Within r2SCAN on r2SCAN+rVV10 geometries, an O atom (in C3H6O2; bonded to C, and to Si of the surface) of reacted EtCOOH (turned into C4H9O2 (with CH3 from the slab, on Si)) on amorphous SiO2 with 2.1 OSiMe3 and 2.1 OH per nm² (coverage 0.69 per nm²) (remark: one small patch, and a learned potential made the glass; the surface is metastable, as it has a lower form; other products may be lower) is found to have a Bader charge of O (ground state) of -1.40 e, a Bader charge of O (with the core hole, counting its charge) of -0.80 e and an adsorbate's gain of Bader electrons with the core hole (which overstates the charge transfer) of 0.31.